First-principles data

DFT-PBEsol predicts that Re3Mn3In2C2 (P4mm, #99) (remark: not the ground state) has a near-Fermi-level density of states (DOS, window half-width ≈ 0.2 eV) of 0.953 states/eV per atom, a spin polarization near the Fermi level of 2.55 % and a maximum site-projected spin moment of 1.962 μB.
DFT (LDA) predicts that SnReSe4 (P-6m2) has a near-Fermi-level density of states (DOS, window half-width ≈ 0.2 eV) of 0.568 states/eV per atom.
DFT-r2SCAN predicts that Co2NiCu (R3m, #160) ((10-10) in-plane biaxial strain of +2.4%, no out-of-plane cell relaxation) has a near-Fermi-level density of states (DOS, window half-width ≈ 0.2 eV) of 0.832 states/eV per atom, an avg. Fermi velocity vF of 3.493 10⁵ m/s, a spin polarization near the Fermi level of -66.50 % and a maximum site-projected spin moment of 1.892 μB.
DFT-PBEsol gives MnFePdNi5 (P4/mmm, #123) ((100) in-plane biaxial strain of -1.6%) a near-Fermi-level density of states (DOS, window half-width ≈ 0.2 eV) of 0.710 states/eV per atom, a spin polarization near the Fermi level of -37.08 %, a maximum site-projected spin moment of 3.420 μB, an E_strain of 5.580 meV/atom and a mean in-plane stress σ∥ (positive = tensile) of -4.942 GPa.
WC predicts that VCo2Ge (Fm-3m, #225) (under 8 GPa pressure) has a near-Fermi-level density of states (DOS, window half-width ≈ 0.2 eV) of 1.169 states/eV per atom, an avg. Fermi velocity vF of 1.690 10⁵ m/s, a spin polarization near the Fermi level of 21.60 % and a maximum site-projected spin moment of 0.957 μB.
DFT (LDA) predicts that TiMoCN (P3m1, #156) has a near-Fermi-level density of states (DOS, window half-width ≈ 0.2 eV) of 0.877 states/eV per atom and an avg. Fermi velocity vF of 2.576 10⁵ m/s.
DFT-PBEsol predicts that Zr2HfN3 (P-3m1, #164) has a near-Fermi-level density of states (DOS, window half-width ≈ 0.2 eV) of 0.301 states/eV per atom, an isotropic shear modulus μ (Hill approximation) of 164.6 GPa, an isotropic Young's modulus in the Voigt–Reuss–Hill (VRH) scheme of 411.3 GPa, an elastic stiffness constant C11 of 481.4 GPa, an elastic stiffness constant C12 of 150.2 GPa and an elastic stiffness constant C13 of 189.7 GPa.
DFT-PBE predicts that VMnB (Fmmm) has a near-Fermi-level density of states (DOS, window half-width ≈ 0.2 eV) of 0.913 states/eV per atom, a spin polarization near the Fermi level of -0.48 % and a maximum site-projected spin moment of 0.470 μB.
rSCAN gives ordered Nb0.5Ta0.5Si2 (F222, #22) a near-Fermi-level density of states (DOS, window half-width ≈ 0.2 eV) of 0.278 states/eV per atom.
AM05 gives NbSbBr (P3m1, #156) ((0001) in-plane biaxial strain of +0.5%) a near-Fermi-level density of states (DOS, window half-width ≈ 0.2 eV) of 0.704 states/eV per atom and an avg. Fermi velocity vF of 3.468 10⁵ m/s.
DFT-PBE gives EuNi2As2 (I4/mmm, #139) (remark: doubtful) a near-Fermi-level density of states (DOS, window half-width ≈ 0.2 eV) of 0.944 states/eV per atom and a spin polarization near the Fermi level of 47.48 %.
DFT-PBEsol gives hcp Cd (P63/mmc) (+2.25% uniaxial strain along [11-20], other dimensions held) a near-Fermi-level density of states (DOS, window half-width ≈ 0.2 eV) of 0.297 states/eV per atom, an avg. Fermi velocity vF of 11.99 10⁵ m/s, an E_strain of 2.277 meV/atom and a σ (uniaxial, tension positive) of 1.884 GPa.
DFT (LDA) gives an atomically thin sheet of TiVSe2Te2 (under an in-plane biaxial strain of +1%) a near-Fermi-level density of states (DOS, window half-width ≈ 0.2 eV) of 0.659 states/eV per atom, a spin polarization near the Fermi level of 37.81 % and a maximum site-projected spin moment of 0.918 μB.
DFT-PBEsol gives hcp iron (P63/mmc, #194) a near-Fermi-level density of states (DOS, window half-width ≈ 0.2 eV) of 1.189 states/eV per atom.
DFT-r2SCAN predicts that B1 silicon carbide has a near-Fermi-level density of states (DOS, window half-width ≈ 0.2 eV) of 0.119 states/eV per atom.
DFT-PBE gives rhombohedral Sb (R-3m) (+1% biaxial strain in the (0001) plane) (remark: doubtful) a near-Fermi-level density of states (DOS, window half-width ≈ 0.2 eV) of 0.057 states/eV per atom.